| Compound | Symmetry | Case | Method | Remark | Result |
|---|---|---|---|---|---|
| Ti | P63/mmc | Si_Ti at the unstable stacking fault along the 1/3[-12-10] slip path on (10-10) | PBEsol on r2SCAN geometries | not checked against measurements | segregation energy at the site closest to the fault plane (negative = bound) 0.515 eV; E_seg at the most stable site near the fault, negative for binding -0.075 eV |
| tungsten carbide (WC) | P-6m2 | vacancy-mediated migration of Pt, on the C sublattice, in a pair with one C vacancy | optB86b-vdW on r2SCAN geometries | not checked against measurements; the host rearranges differently round the pair and the lone vacancy | solute–vacancy binding energy (positive = attractive) 1.14 eV |
| Cu replacing Co at the Σ9 (221) symmetric tilt grain boundary about [1-10] in fluorite-type CoSi2 | - | solute swapped for a Co atom 1.4 Å from the plane of the boundary, one per 1.27 nm² of boundary area | r2SCAN meta-GGA | not checked against measurements | impurity segregation energy with respect to a substitutional lattice site in bulk CoSi2 (negative if bound) 0.09 eV |
| thermal atomic layer deposition of NiAl by sequential pulses of NiCl2 and AlH3(N(CH3)3) on the Al/Ni-terminated NiAl(110) surface | - | doses: 10 Pa for 2 s then 100 Pa for 10 s, with 5 s purges | a mean-field microkinetic model on RPBE//rev-vdW-DF2 (worse than guessing on published processes) | this model missed its lab check; growth may be false or begin too cold, as the functionals may put it too far downhill; growth from the precursor alone may be false; the cycles deposit an excess of the co-reactant's metal, off the film's composition; the amount may depend on the film's assumed reach; the co-reactant alone keeps depositing its own metal | net growth per cycle of aluminum at a deposition temperature of 100 °C 450000 atoms/nm²; net growth per cycle of nickel at a deposition temperature of 100 °C 21 atoms/nm²; net growth per cycle of aluminum at a deposition temperature of 200 °C 1.2e+07 atoms/nm²; net growth per cycle of nickel at a deposition temperature of 200 °C 19 atoms/nm² |
| fluorinated wurtzite ZnO(10-10), with 11.9 F per nm² | - | Cl atom (bonded to 2 Zn of the surface) of reacted BCl3 (split into BCl2 (on O) and Cl (on Zn)), coverage 0.75 per nm² | r2SCAN ΔSCF on r2SCAN+rVV10 geometries | its lab check passed, but had no case like this; the surface is metastable, as it has a lower form; other products may be lower | E_B(Cl 2p3/2) (adsorbate-free surface E_vac = 0, calibrated to one experimental line) 205.74 eV |
| β-Si3N4(0001) with 6.0 NH2/nm² and 6.0 NH/nm² | - | band of the symmetric N-H stretch of weakly hydrogen-bonded NH2 bonded to Si (one mode per cell) at the reacting site before the step N-H* + SiCl4 → N-SiCl3* + HCl, simulation cell of 1.5 nm² | rev-vdW-DF2 | not checked against measurements | integrated IR absorption intensity per cell, polarised along the surface normal 0.1 km/mol |
| Si | Fd-3m | interstitial Zr at the perfect 60° dislocation, Burgers vector 1/2⟨110⟩, line along ⟨110⟩, glide plane (111), core structure: glide set, with a 5/7 ring and its core atoms paired along the line, one defect per 15.4 Å of line | HSE06 on r2SCAN geometries | not checked against measurements | bulk defect level (0/-1) above E_v 1.07 eV |
| hydroxylated bixbyite In2O3(111), with 3.4 bridging OH per nm² | - | reaction O-H* + InMe2(OiPr) → O-InMe(OiPr)* + CH4 (first ligand exchange), 1.78 nm² cell | r2SCAN+rVV10 | not checked against measurements | pre-reaction adsorption energy, negative when bound -2.79 eV; ΔE_rxn from the separated reactants to the separated products -2.42 eV; ΔE_rxn from the separated reactants to the adsorbed products, prior to desorption -2.63 eV; E_des of the gaseous product 0.21 eV |